First-principles data

Cl adatom on the ferromagnetic Ni(111) surface, 2.1 Cl atoms/nm², most stable site | rev-vdW-DF2 | smallest of the three chlorine vibration frequencies in the rigid-lattice approximation: 133 1/cm | median of the three chlorine vibration frequencies in the rigid-lattice approximation: 137 1/cm | highest of the three vibrational frequencies of Cl (host atoms fixed): 233 1/cm